{"formula": "ordered Zr0.5Ti2.5C2", "sg": "P3m1", "xc": "MS1", "average DOS within approximately ±0.2 eV of the Fermi level [states/eV per atom]": 0.310}